Crystal, Case, Theory, Remark, Thermodynamic charge-state transition energy (+2/+1) measured from the valence band top of 4H-SiC [eV]
an O vacancy with added 2 H near the interface of SiO2 on 4H-SiC(11-20), 0.6 Å into the amorphous SiO2 from interface 1, r²SCAN, one site in one model; one charge is only metastable; the passivant doesn't stay bonded at the defect; a nearby site is lower; a lower state of another sort isn't counted; the defect moves or rebonds away from this site; the same calculation in HSE06 missed its lab check, -1.08